According to r2SCAN+rVV10, SrLaAgS3 (Pnma) has a ΔH_f of -1.9 eV atom⁻¹.
At the r2SCAN meta-GGA level, Sc₄CTe₂Se (P2/m) shows a ΔH_f of -1.3 eV atom⁻¹.
According to r2SCAN+rVV10, C₂H₃AgN₄ (C2/c) has a ΔH_f of 0.1 eV atom⁻¹.
According to r2SCAN+rVV10, Pd₄Te₃Br₄ (P1̄) has a ΔH_f of -0.4 eV atom⁻¹.
According to r2SCAN meta-GGA, HfTaCo2Ir2Zn2 (P-4m2) has a ΔH_f of -0.5 eV atom⁻¹.
According to r2SCAN meta-GGA, Nb₃V₂Ge₃ (P6₃/mcm) has a ΔH_f of -0.5 eV atom⁻¹.
At the r2SCAN+rVV10 level, C₆H₈CdCl₂N₂ (P2₁/m) shows a ΔH_f of -0.3 eV atom⁻¹.
At the r2SCAN meta-GGA level, BaIn₂Sn₂ (I4/mmm) shows a ΔH_f of -0.4 eV atom⁻¹.
At the r2SCAN meta-GGA level, YNbRu₂ (Fm3̄m) shows a ΔH_f of -0.3 eV atom⁻¹.
At the r2SCAN meta-GGA level, Sc₂NiIr (P4/mmm) shows a ΔH_f of -0.8 eV atom⁻¹.
According to r2SCAN+rVV10, BaCa₂F (Fd3̄m) has a ΔH_f of -1.5 eV atom⁻¹.
According to r2SCAN meta-GGA, PbPd(IO₃)₄ (P1) has a ΔH_f of -0.5 eV atom⁻¹.
At the r2SCAN+U level, K₂V₂O₅ (C2/m) shows a ΔH_f of -2.4 eV atom⁻¹.
At the r2SCAN+U level, Fe₆Ti₄O₁₅ (P1̄) shows a ΔH_f of -2.4 eV atom⁻¹.
According to r2SCAN meta-GGA, MgCo₆As₃P (Amm2) has a ΔH_f of -0.3 eV atom⁻¹.
According to r2SCAN+rVV10, ScAlSe₃ (Pnma) has a ΔH_f of -1.5 eV atom⁻¹.